{"formula": "CaCuP", "sg": "P6_3/mmc", "xc": "MS0", "density of states within about 0.2 eV of the Fermi energy [states/eV per atom]": 0.093}
{"formula": "AgLi2PS4", "sg": "I-42m", "xc": "hybrid DFT (HSE06)", "remark": "without LO-TO splitting", "highest optical phonon frequency at Γ [cm-1]": 545}
{"formula": "Hg5Se4Te", "sg": "R3m", "case": "uniaxially strained by +2.4% along [0001]", "xc": "revPBE0", "computed E_gap [eV]": 0.00}
{"formula": "V4NiPd", "sg": "Cmmm", "case": "+3% biaxial strain in the (001) plane, other dimensions held", "xc": "WC", "computed E_gap [eV]": 0.00}
{"formula": "CaAgSn", "sg": "C2", "xc": "DFT (r2SCAN)", "atomic volume [Å³/atom]": 24.5}
{"formula": "Ir4Ga3Zn", "sg": "P4/mmm", "xc": "PET-OMat-S (machine-learned potential)", "remark": "without LO-TO splitting", "highest optical phonon frequency at Γ [cm-1]": 251}
{"formula": "NaCl-type CdSe", "case": "+2.4% (110) biaxial strain", "xc": "PET-MAD-S 1.6 (machine-learned potential)", "energy relative to the unstrained structure [meV atom⁻¹]": 8.382, "avg. in-plane stress (+ = tension) [GPa]": 2.472}
{"formula": "RbNaMg2As2", "sg": "P4mm", "case": "on the lattice of KNaMg2As2", "xc": "DFT (PBEsol)", "remark": "doubtful", "static relative permittivity": 14.8}
{"formula": "YNi2Si2", "sg": "I4/mmm", "xc": "LDA+U", "density of states within about 0.4 eV of the Fermi energy [states/eV per atom]": 0.634}
{"formula": "Al3As2Sb", "sg": "Imm2", "xc": "DFT (PBEsol)", "remark": "doubtful", "mean high-frequency relative permittivity": 10.49, "orientation-averaged phonon thermal conductivity at room temperature [W/(m K)]": 35.03, "κ_l,avg (300 K, no isotope scattering) [W/(m K)]": 35.50, "isotropically averaged refractive index n(λ → ∞)": 3.239}
{"formula": "In2GaAlP4", "sg": "Pmm2", "xc": "GW (G0W0@HSE06)", "computed minimum direct band gap [eV]": 2.252}
{"formula": "Sr5MgSeS5", "sg": "Cm", "xc": "DFT (PBEsol)", "direction-averaged hole mass m_h (harmonic mean) [m_e]": 0.492, "G_H [GPa]": 32.88, "aggregate Young's modulus Y (VRH) [GPa]": 81.88, "maximum phonon frequency at Γ (simulation cell) [cm-1]": 249.5, "mixing enthalpy with respect to C2/m Sr5MgS6 and C2/m Sr5MgSe6 [meV atom⁻¹]": 3.461, "ν_VRH": 0.245}
{"formula": "ZnNi2Ga", "sg": "P4/mmm", "xc": "r²SCAN+rVV10", "atomic volume [Å³/atom]": 11.6}
{"formula": "YHfCu4", "sg": "P4/mmm", "xc": "PET-OMAD-S (machine-learned potential)", "incompressibility [GPa]": 110}
{"formula": "MgCdZn2Se3S", "sg": "Cm", "xc": "hybrid DFT (HSE06)", "maximum phonon frequency at Γ (simulation cell) [cm-1]": 335.5, "mixing enthalpy with respect to I-42m MgCdZn2Se4 and I-42m MgCdZn2S4 [meV atom⁻¹]": 4.000}
{"formula": "SnGeSe4", "sg": "Cmmm", "xc": "DFT (PBEsol)", "density of states within about 0.2 eV of the Fermi energy [states/eV per atom]": 0.421}